Calculations on a Ga substitutional on Zn in kesterite Ag₂ZnGeS₄ with r²SCAN, against HSE06's band edges yield a depth of the donor charge transition level from the CBM of 0.13 eV and a depth of the defect's deepest level from the nearer band edge of 0.13 eV. Calculations on S vacancy in Cu2AlBS4 [I-4] with r²SCAN, against HSE06's band edges yield a depth of the donor charge transition level from the CBM of 2.30 eV, an acceptor level above the VBM of 2.25 eV and a depth of the defect's deepest level from the nearer band edge of 0.76 eV. Calculations on an In substitutional on Cd in spinel CdSc₂S₄ with a hydrogen-like model (on r²SCAN's band mass) (remark: a hydrogen-like estimate) yield a depth of the donor charge transition level from the CBM of 0.02 eV and a depth of the defect's deepest level from the nearer band edge of 0.02 eV.